Compound & Space group & System & Functional & Result \\
\hline
GaRhSr2 & R3m & - & MACE-MPA-0 (machine-learned potential) & compression modulus 24 GPa \\
WCo2Si2(100) surface & I4/mmm & 3.5 Å film & hybrid DFT (HSE06) & magnetic moment 0.8 μ_B/atom \\
SiBi4Te7 & P-3m1 & - & r2SCAN+rVV10 & calculated widest DOS gap near the Fermi level E_F 0.750 eV; calculated gap between the highest occupied and lowest unoccupied levels 0.750 eV \\
RbKSe5 & Cm & (010) surface, 21.0 Å film & hybrid DFT (HSE06) & calculated direct band gap 1.701 eV \\